When the reaction CoCp(CO)2 → C7H4CoO2* + H* (by C-H scission; CoCp(CO)2 = dicarbonyl(cyclopentadienyl)cobalt) at a full inhibitor layer of acetylacetone (enol) (bound by Hacac → C5H7O2* + ½ H2; 2.5 per nm²) on clean Ru(0001) (cell footprint 1.57 nm²) is calculated with r2SCAN+rVV10 (remark: the inhibitors move aside, over an unknown barrier), the transition-state Bader charge of the reacting Ru atom is 0.09 e, the transition-state Bader charge of the reacting C atom is -0.20 e and the transition-state Bader charge of the reacting H atom is -0.02 e.